First-principles data

We ran GGA-PBEsol on MgZn2O3 (space group Cmc21) (Cmc21 order with 44% unlike pairs) (remark: doubtful: it includes the strain energy of another functional's geometry) and found that its energy relative to the Cmc21 order with 33% unlike pairs is -1.497 meV/atom.